According to r2SCAN+rVV10, Mo/Pt(111) (single adatom, 1.5% biaxial compression) (remark: the program warned about an electronic state) has a minimum adatom–Pt distance in the ground-state adsorption geometry of 2.33 Å, an adatom height at the lowest-energy site, relative to the outermost atom of the clean surface of 1.66 Å, a Bader charge q in the most favorable site of 1.03 e, an adatom local spin magnetic moment, magnitude, by Hirshfeld analysis at the energetically most favourable site of 0.00 μ_B and a hcp-hollow energy minus fcc-hollow energy of 0.065 eV.